Cl6 F8 Nb1 O2 Te2 V1 [#6] / r²SCAN+rVV10 / bulk modulus: 24 GPa
C1 Mg2 N7 Y1 Zr5 [#107] / DFT (r2SCAN) / bulk modulus: 225 GPa
Al1 Cl3 [#167] / DFT (r2SCAN) / bulk modulus: 45 GPa
Cd1 Ge1 Te2 [#62] / r²SCAN+rVV10 / bulk modulus: 26 GPa